Si(100)-(2×1):H surface (one H per dimer atom) after substitution of F for H at 5.1 sites/nm², recoil ejection of SiF from the surface, center-of-mass impulse on SiF along the outward normal, with its Si atom 1.52 Å below the highest atom and 3 Si-Si bonds to the substrate, cell area 1.18 nm², T = 0 K | r2SCAN molecular dynamics (remark: not checked against measurements) | outward kinetic energy left to the SiF once it has escaped (estimated after a recoil of 8.61 eV): 0.41 eV | outward kinetic energy left to the SiF once it has escaped (estimated after a recoil of 9.166 eV): 1.09 eV